When MnSnZr (P63/mmc, #194) is calculated with DFT-r2SCAN, the abs(CQ) for Mn is 32.9 MHz, the highest nuclear quadrupole resonance frequency of manganese is 9.86 MHz, the zz component of the Sn electric-field-gradient tensor in its principal axis system is 10.9 ×10²¹ V/m² and the asymmetry parameter of the electric field gradient at Sn is 0.00. When RhSiZr (P-62m, #189) is calculated with DFT-r2SCAN, the zz component of the Zr electric-field-gradient tensor in its principal axis system is 0.82 ×10²¹ V/m², the asymmetry parameter of the electric field gradient at Zr is 0.14, the abs(CQ) for Zr is 3.51 MHz, the highest nuclear quadrupole resonance frequency of zirconium is 1.05 MHz, the zz component of the Rh electric-field-gradient tensor in its principal axis system is -2.70 ×10²¹ V/m² and the asymmetry parameter of the electric field gradient at Rh is 0.39. We ran r²SCAN+rVV10 shifted to the HSE06 gap on BiS4Tl2Y (P2/m, #10) and found that its RI at 589 nm (vibration direction 12° from a) is 3.48, its refractive index n along [010] at λ = 589 nm is 3.57 and its refractive index at 589 nm at 30° to the c axis is 3.70. We ran r²SCAN+U on O13P3V3 (P21/m, #11) and found that its VB effective density of states at room temperature is 8.1e+20 cm^-3, its separation of the two highest valence bands in the VBM spin channel is 0.00 eV and its absolute VBM↑–VBM↓ separation is 1.66 eV. When CsLiSe3Zr (P21/m, #11) is calculated with r²SCAN+rVV10, the hole effective mass along [101] is 0.56 m0, the mh* (∥ b) is 0.82 m0 and the hole mass mh at 4 degrees from [10−1] is 23 m0. When C16H9ClO4 (P-1) is calculated with r²SCAN+rVV10, the average QTAIM charge of C is 0.26 e, the average QTAIM charge of H is 0.09 e, the average QTAIM charge of O is -1.20 e and the average QTAIM charge of Cl is -0.24 e. We ran DFT-r2SCAN on Lu4O26S4Te4 (P-1, #2) and found that its dNN(S–O) is 1.47 Å, its dNN(Te–O) is 1.81 Å and its dNN(Lu–O) is 2.08 Å. We ran DFT-HSE06 on Cl6K2Ru (C2/m, #12) and found that its calculated direct band gap is 1.79 eV. We ran DFT-r2SCAN on Bi2CuTi8 (C2/m, #12) and found that its 3d orbital population per Ti atom (occupied states) is 3.0, its occupied Ti 3d band center relative to the Fermi level is -1.31 eV, its 3d orbital population per Cu atom (occupied states) is 9.7, its occupied Cu 3d band center relative to the Fermi level is -3.41 eV, its 6s orbital population per Bi atom (occupied states) is 1.6 and its occupied Bi 6s band center relative to the Fermi level is -12.12 eV. We ran DFT-r2SCAN on CrP4 (C2/c) and found that its average QTAIM charge of Cr is 0.97 e and its average QTAIM charge of P is -0.24 e. We ran DFT-r2SCAN on Ge3Ti3V2 (P63/mcm, #193) (remark: metallic, and in good metals electrons carry most of the heat) and found that its B/G is 1.60, its longitudinal sound velocity is 6.46 km s⁻¹, its transverse sound velocity is 3.77 km s⁻¹, its average speed of sound is 4.18 km s⁻¹, its ΘD is 503 K and its theoretical minimum κL is 1.3 W/(m K). We ran DFT-r2SCAN on HfMoRhZr (P4mm, #99) and found that its zz component of the Hf electric-field-gradient tensor in its principal axis system is 2.26 ×10²¹ V/m², its asymmetry parameter of the electric field gradient at Hf is 0.00, its abs(CQ) for Hf is 184 MHz, its highest nuclear quadrupole resonance frequency of hafnium is 39.5 MHz, its zz component of the Zr electric-field-gradient tensor in its principal axis system is -0.06 ×10²¹ V/m² and its asymmetry parameter of the electric field gradient at Zr is 0.00.